r²SCAN run on KGaH2 (Cmcm) finished: formation energy = -0.3 eV/atom
r²SCAN run on Ba2CuGe2O7 (P-421m) finished: quadrupole coupling size (Cu) = 94.3 MHz, highest NQR line (Cu) = 47.1 MHz, field gradient Vzz (Ge) = 8.81 ×10²¹ V/m², field gradient's asymmetry (Ge) = 0.57, quadrupole coupling size (Ge) = 41.7 MHz, highest NQR line (Ge) = 6.77 MHz